Simulation summary

Calculations on Co3Te4 (Fd-3m, no. 227) (+1% biaxial strain in the (001) plane) with PBE yield a density of states within about 0.4 eV of the Fermi level of 0.670 states/eV per atom, a largest spin moment on one atom of 0.001 μB and a mean in-plane stress, positive in tension of 1.199 GPa.